Calculated properties

Within PBEsol, RbCsO (#160) is found to have a bulk modulus B0 of 6 GPa.
Within PBEsol, SnCo8 (#139) is found to have a bulk modulus B0 of 205 GPa.
Sc8ZrN6 (R-3) was studied in SevenNet-l3i5 (machine-learned potential), where its bulk modulus B0 equals 138 GPa.
Within PBEsol, Al4CuCo2Ru (#139) is found to have a bulk modulus B0 of 184 GPa.
La4Ag3AuSi4 (Imm2) was studied in r2SCAN, where its bulk modulus B0 equals 84 GPa.
magnesium sulphide (#217) was studied in r2SCAN, where its bulk modulus B0 equals 45 GPa. In experiments on MgS (Fm-3m), the bulk modulus is 78.9 GPa.
Within HSE06, Ti2VSi2Ge (Cmmm) is found to have a bulk modulus B0 of 147 GPa.
Within MACE-MPA-0 (machine-learned potential), HfW3C4 (C2/m) is found to have a bulk modulus B0 of 279 GPa.
Within PET-OMat-S (machine-learned potential), Sc3Mn2CuPb3 (Amm2) is found to have a bulk modulus B0 of 69 GPa.
MgKSbBr4Cl2 (#5) was studied in PET-OMat-S (machine-learned potential), where its bulk modulus B0 equals 13 GPa.
MnFe2 (#164) was studied in PET-OMat-S (machine-learned potential), where its bulk modulus B0 equals 187 GPa.
NaK2H3Cl6 (#12) was studied in PET-OMAD-S (machine-learned potential), where its bulk modulus B0 equals 13 GPa.